| Compound | System | Functional | Remark | pre-reaction adsorption energy, negative when bound [eV] | E(separated products) − E(separated reactants) [eV] | E(separated products, best site found) − E(separated reactants) [eV] | Reaction energy from separated reactants to adsorbed products, before desorption [eV] | Product desorption energy [eV] |
|---|---|---|---|---|---|---|---|---|
| α-cristobalite SiO2(101) with 4.9 Q3 silanols (single Si-OH) per nm² | reaction O-H* + Sb(OEt)3 → O-Sb(OEt)2* + EtOH (first ligand exchange), 1.63 nm² surface cell | r²SCAN+rVV10 | not checked against measurements | -1.32 | -0.76 | -0.96 | -1.63 | 0.87 |